Q: What does r2SCAN+rVV10 give for tetraisopropoxohafnium adsorbed on a full inhibitor layer of acetylacetone (enol) (bound by Hacac + NH2* → C5H7O2* + NH3; 3.4 per nm²) on amorphous Si3N4 with surface densities of 4.3 NH2 and 4.3 NH per nm² (1.16 nm² supercell) (remark: not checked against measurements; crowded by its periodic images; one patch of a glass that a learned potential made; the slab has a lower form)?
A: The molecular E_ads, negative for exothermic adsorption is -1.42 eV.

Task: estimate the rev-vdW-DF2//r2SCAN+rVV10 result for bis(ethylcyclopentadienyl)ruthenium adsorbed on a full inhibitor layer of acetylacetone (enol) (bound by Hacac → C5H7O2* + ½ H2; 2.5 per nm²) on Ru (0001), bare (1.57 nm² supercell) (remark: not checked against measurements).
Answer: molecular E_ads, negative for exothermic adsorption -0.85 eV

Task: estimate the rev-vdW-DF2//r2SCAN+rVV10 result for tetrakis(dimethylamido)hafnium adsorbed on a full inhibitor layer of trichloro(propyl)silane (bound by Si(nPr)Cl3 → SiC3H7Cl2* + Cl*; 2.0 per nm²) on Cu (111), bare (1.48 nm² supercell) (remark: not checked against measurements).
Answer: molecular E_ads, negative for exothermic adsorption -0.64 eV

Q: What does rev-vdW-DF2//r2SCAN+rVV10 give for acetone adsorbed on amorphous SiO2 with 4.1 OH/nm² (1.45 nm² supercell) (remark: not checked against measurements; one patch of a glass that a learned potential made; the slab has a lower form)?
A: The molecular E_ads, negative for exothermic adsorption is -1.14 eV.

Q: What does optB88-vdW//r2SCAN+rVV10 give for bis(ethylbenzene)molybdenum adsorbed on a full inhibitor layer of butylphosphonic acid (bound by BuPO3H2 → PC4H10O3* + ½ H2; 5.9 per nm²), less one molecule per cell, on Mo (110), bare (1.54 nm² supercell) (remark: not checked against measurements; the reference layer relaxed to a lower form)?
A: The molecular E_ads, negative for exothermic adsorption is -0.76 eV.

Task: estimate the rev-vdW-DF2//r2SCAN+rVV10 result for bis(ethylcyclopentadienyl)ruthenium adsorbed on a full inhibitor layer of bis(dimethylamino)dimethylsilane (bound by SiMe2(NMe2)2 → SiC4H12N* + C2H6N*; 1.3 per nm²) on W (110), bare (1.48 nm² supercell) (remark: not checked against measurements).
Answer: molecular E_ads, negative for exothermic adsorption -0.63 eV

Task: estimate the ωB97M-V//r2SCAN+rVV10 result for dicarbonyl(methylcyclopentadienyl)(nitrosyl)molybdenum adsorbed on a full inhibitor layer of aniline (bound by aniline + OH* → C6H6N* + H2O; 4.5 per nm²) on amorphous Al2O3 with 7.2 OH/nm² (1.11 nm² supercell) (remark: not checked against measurements; one patch of a glass that a learned potential made; the slab has a lower form).
Answer: molecular E_ads, negative for exothermic adsorption -0.67 eV

Q: What does rev-vdW-DF2//r2SCAN+rVV10 give for H2O adsorbed on a full inhibitor layer of methoxytrimethylsilane (bound by SiMe3(OMe) + H* → SiC3H9* + CH4O; 2.5 per nm²) on amorphous HfO2 with 6.7 OH per nm² (1.19 nm² cell) (remark: r2SCAN+rVV10 missed its lab check on layers' densities and losses; one patch of a glass that a learned potential made)?
A: The molecular E_ads, negative for exothermic adsorption is -0.85 eV.

Q: What does optB88-vdW//r2SCAN+rVV10 give for Si2Cl6 adsorbed on H-terminated Si(100)-(2×1), one H per surface dimer atom (1.18 nm² supercell) (remark: not checked against measurements)?
A: The molecular E_ads, negative for exothermic adsorption is -0.65 eV.

Q: What does r2SCAN+rVV10 give for acetic acid adsorbed on bare C54-phase TiSi2(001) (1.57 nm² supercell) (remark: not checked against measurements; includes a rearrangement of the surface; the slab has a lower form)?
A: The molecular E_ads, negative for exothermic adsorption is -2.24 eV.

Task: estimate the r2SCAN+rVV10 result for H2 adsorbed on Cu2O(100) with 5.6 bridging OH per nm² (a model of copper's native oxide), carrying the product of Ru(EtCp)2 → C14H17Ru* + H* (by C-H scission, and then H2O leaves to the gas, taking the surface's OH with it) (1.43 nm² supercell) (remark: not checked against measurements; the precursor's own reaction is doubtful; the reference surface relaxed to a lower form).
Answer: molecular E_ads, negative for exothermic adsorption -0.10 eV

Q: What does optB88-vdW//r2SCAN+rVV10 give for benzoic acid adsorbed on bare (100) face of TiN (1.16 nm² supercell) (remark: not checked against measurements)?
A: The molecular E_ads, negative for exothermic adsorption is -1.65 eV.

Task: estimate the HSE06-D3(BJ)//r2SCAN+rVV10 result for MoO2Cl2 adsorbed on a full inhibitor layer of butylphosphonic acid (bound by BuPO3H2 + OH* → PC4H10O3* + H2O; 3.4 per nm²), less one molecule per cell, on amorphous TiO2 with 4.1 OH per nm² (1.46 nm² cell) (remark: not checked against measurements; one patch of a glass that a learned potential made; the reference layer relaxed to a lower form).
Answer: molecular E_ads, negative for exothermic adsorption -0.94 eV